Simulation summary

| Crystal | Space group | Functional | Closest atom–atom distance [Å] |
|---|---|---|---|
| Zr4Zn2S | C2/m | DFT-r2SCAN | 2.482 |
| CrAs2 | C2/m | DFT-r2SCAN | 2.416 |
| Ti2Mo6Al | C2/m | DFT-r2SCAN | 2.567 |
| HfWS4 | P21 | DFT-PBEsol | 2.391 |